Simulation summary

ordered PbS0.2Se0.4Te0.4 in I4mm, tetragonal, (110) surface, 8.8-Å-thick slab | HISS | theoretical minimum vertical band gap 1.609 eV
ordered Mg0.4Zn0.6Se0.4Te0.6 in R3m, rhombohedral, (11-20) surface, 8.5-Å-thick slab | HSE06 | theoretical minimum vertical band gap 2.729 eV